DFT results

reaction of HF with ZrF3–OZr(OH)3 (model compound for ZrO2) that cleaves the Zr–O linkage in aqueous solution, extra explicit waters: 3, etchant: 1 M, path: new group binds to the metal first; PBE0-D3(BJ)/SMD//B3LYP-D4 (remark: this method missed its lab check; another path, with a much lower barrier, may be taken instead; the metal has fewer neighbors than in many solids, so may react far more easily than its film; the metal may hold too few waters; ωB97M-V's barriers on metals are below measured ones; forms with a further bridge, which can be much lower, were left out); ΔG‡ at 25 °C (maximum rise in G from the reactants or any prior minimum): 50.0 kJ mol⁻¹; log10 of the Eyring rate constant per bond (s⁻¹) at 25 °C and 1 M etchant: 4.0
the aqueous cleavage of the Si-Si bond of SiH(SiH3)(OH)-SiH3 (a cluster model of silicon) by F⁻, 3 further explicit waters, etchant at 1 mol/L, associative path; DLPNO-CCSD(T)/CBS//B3LYP-D4 plus ωB97M-V/SMD solvation (remark: this method missed its lab check; rough, as its top isn't a saddle); ΔG‡ at 25 °C (maximum rise in G from the reactants or any prior minimum): 63.8 kJ mol⁻¹; log10 of the Eyring rate constant per bond (s⁻¹) at 25 °C and 1 M etchant: 1.6